At the PBEsol level, neutral V_Ge in Ge2 N2 O1 [Cm] (cell size N_atoms = 30) shows a mean outward NN displacement Δr around the defect of -0.006 Å and a displacement d_max of the most displaced host atom of 0.301 Å.
According to PBEsol, neutral V_Zn in Mg1 O4 Si1 Zn1 [Imma] (cell size N_atoms = 28) has a mean outward NN displacement Δr around the defect of 0.079 Å and a displacement d_max of the most displaced host atom of 0.150 Å.
According to r2SCAN, neutral Nb_Ti (next to 8 Si and 4 Ti) in Nb1 Si4 Ti3 [Pmmm] (cell size N_atoms = 32) has a mean outward NN displacement Δr around the defect of 0.025 Å and a displacement d_max of the most displaced host atom of 0.045 Å.
According to PBEsol, neutral V_O (site 2 of 3) in orthorhombic tridymite (silicon(IV) oxide) [C222₁] (cell size N_atoms = 36) has a mean outward NN displacement Δr around the defect of -0.469 Å and a displacement d_max of the most displaced host atom of 0.957 Å.
At the PBEsol level, neutral V_Si in sinoite (disilicon dinitride oxide) (cell size N_atoms = 30) shows a mean outward NN displacement Δr around the defect of 0.091 Å and a displacement d_max of the most displaced host atom of 0.231 Å.
According to PBEsol, neutral V_O (site 4 of 4) in ordered Ge₀.₂₅Si₀.₇₅O₂ [C2] (cell size N_atoms = 24) has a mean outward NN displacement Δr around the defect of -0.304 Å and a displacement d_max of the most displaced host atom of 0.787 Å.
According to PBE, neutral V_N (next to 3 Al and 1 Ga) in ordered In₀.₅Ga₀.₂₅Al₀.₂₅N [P3m1] (cell size N_atoms = 32) has a mean outward NN displacement Δr around the defect of 0.062 Å and a displacement d_max of the most displaced host atom of 0.175 Å.
At the PBEsol level, a neutral Y vacancy in Y2AlSi2 [C2/m] (under +1.5% of biaxial strain in the (001) plane, 35-atom cell) shows a mean outward NN displacement Δr around the defect of -0.009 Å and a displacement d_max of the most displaced host atom of 0.130 Å.
At the PBEsol level, a neutral Al vacancy in Ti2MoAl [Fm-3m] (32-atom cell) shows a mean outward NN displacement Δr around the defect of -0.129 Å and a displacement d_max of the most displaced host atom of 0.129 Å.
According to LDA, a neutral Hf vacancy in HfZrC2 [Pmmn] (32-atom cell) has a mean outward NN displacement Δr around the defect of 0.101 Å and a displacement d_max of the most displaced host atom of 0.108 Å.
At the PBE level, a neutral Ni vacancy (site 1 of 2) in CoNi3Si8 [C2/m] (36-atom cell) shows a mean outward NN displacement Δr around the defect of -0.118 Å and a displacement d_max of the most displaced host atom of 0.152 Å.
According to PBEsol, neutral V_Zn in Mn2 Te3 Zn1 [P3̄m1] (cell size N_atoms = 24) has a mean outward NN displacement Δr around the defect of 0.038 Å and a displacement d_max of the most displaced host atom of 0.043 Å.
According to PBE, a neutral Se vacancy in wurtzite ZnSe [P63mc] (36-atom cell) has a mean outward NN displacement Δr around the defect of -0.097 Å and a displacement d_max of the most displaced host atom of 0.793 Å.
At the PBE level, a neutral Zn vacancy in CdZnTe2 [P3m1] (36-atom cell) shows a mean outward NN displacement Δr around the defect of -0.093 Å and a displacement d_max of the most displaced host atom of 0.315 Å.
According to PBE, a neutral Nb-on-Ta antisite in TaNbN2 [Pmm2] (32-atom cell) has a mean outward NN displacement Δr around the defect of 0.010 Å and a displacement d_max of the most displaced host atom of 0.011 Å.
At the PBE+D3(BJ) level, neutral Sb_Se (6-fold site) in rhombohedral diantimony triselenide (cell size N_atoms = 35) shows a mean outward NN displacement Δr around the defect of 0.024 Å and a displacement d_max of the most displaced host atom of 0.133 Å.
According to r2SCAN, neutral Y_In in C1 In1 Y3 [Pm3̄m] (cell size N_atoms = 35) has a mean outward NN displacement Δr around the defect of 0.056 Å and a displacement d_max of the most displaced host atom of 0.066 Å.
According to PBE, a neutral Zn vacancy in Mg2CdZnO4 [P3m1] (32-atom cell) has a mean outward NN displacement Δr around the defect of 0.195 Å and a displacement d_max of the most displaced host atom of 0.228 Å.
According to PBE, a neutral Ga-on-P antisite (site 4 of 4) in Ga5AlP4As2 [P3m1] (36-atom cell) has a mean outward NN displacement Δr around the defect of 0.075 Å and a displacement d_max of the most displaced host atom of 0.089 Å.
According to r2SCAN, neutral V_Nb in N1 Nb1 Ta1 [P31m] (cell size N_atoms = 27) has a mean outward NN displacement Δr around the defect of 0.056 Å and a displacement d_max of the most displaced host atom of 0.144 Å.
At the PBEsol level, neutral V_Al in WZ aluminium arsenide (cell size N_atoms = 36) shows a mean outward NN displacement Δr around the defect of -0.178 Å and a displacement d_max of the most displaced host atom of 0.334 Å.
At the r2SCAN level, neutral V_In in ordered In₀.₅Al₀.₅Sb [P4̄m2] (cell size N_atoms = 32) shows a mean outward NN displacement Δr around the defect of -0.315 Å and a displacement d_max of the most displaced host atom of 0.386 Å.
At the PBEsol level, neutral Ta_Sc in C2 Sc1 Ta1 [P6₃/mmc] (cell size N_atoms = 32) shows a mean outward NN displacement Δr around the defect of -0.060 Å and a displacement d_max of the most displaced host atom of 0.065 Å.
At the PBEsol level, neutral V_P (site 1 of 3) in ordered In₀.₄Al₀.₆P [Cm] (cell size N_atoms = 30) shows a mean outward NN displacement Δr around the defect of -0.186 Å and a displacement d_max of the most displaced host atom of 0.809 Å.
At the PBEsol level, a neutral Be-on-Si antisite in Be2YNbSi2 [P-3m1] (under +2% of biaxial strain in the (0001) plane (on the ordered crystal's own axes), 24-atom cell) shows a mean outward NN displacement Δr around the defect of -0.055 Å and a displacement d_max of the most displaced host atom of 0.067 Å.
At the PBEsol level, neutral Ga_Al in Al2 Ga2 Ge1 O8 [C2/m] (cell size N_atoms = 26) shows a mean outward NN displacement Δr around the defect of 0.054 Å and a displacement d_max of the most displaced host atom of 0.069 Å.
At the PBEsol level, neutral V_Mo in Hf1 Mo1 N2 [P6̄m2] (cell size N_atoms = 32) shows a mean outward NN displacement Δr around the defect of 0.197 Å and a displacement d_max of the most displaced host atom of 0.357 Å.
At the PBE level, neutral V_Ag in Ag1 Cu1 In2 Se4 [I4̄] (cell size N_atoms = 32) shows a mean outward NN displacement Δr around the defect of -0.171 Å and a displacement d_max of the most displaced host atom of 0.173 Å.
At the PBEsol level, neutral W_Co in Co4 Nb1 W1 [F4̄3m] (cell size N_atoms = 24) shows a mean outward NN displacement Δr around the defect of 0.034 Å and a displacement d_max of the most displaced host atom of 0.104 Å.
According to PBEsol, neutral V_O (next to 2 Nb) in barium ferroniobate [P4/mmm] (cell size N_atoms = 30) (remark: not the ground state) has a mean outward NN displacement Δr around the defect of 0.143 Å and a displacement d_max of the most displaced host atom of 0.278 Å.
At the PBEsol level, a neutral Al vacancy in MgLa6Al [P4/mmm] (32-atom cell) shows a mean outward NN displacement Δr around the defect of 0.049 Å and a displacement d_max of the most displaced host atom of 0.166 Å.
According to r2SCAN, a neutral Al vacancy in InAlB2P4 [R3m] (32-atom cell) has a mean outward NN displacement Δr around the defect of -0.220 Å and a displacement d_max of the most displaced host atom of 0.293 Å.